Simulation summary

With ωB97M(2) with measured sublimation enthalpies, we obtain for the reaction 4/3 AlH3(N(CH3)3)(g) + MoCl4(g) → Mo(s) + 4/3 AlCl3(g) + 4/3 N(CH3)3(g) + 2 H2(g) (remark: the same calculation in ωB97M-V missed its lab check) a heat of reaction at 298 K (ΔH) of -4.28 eV.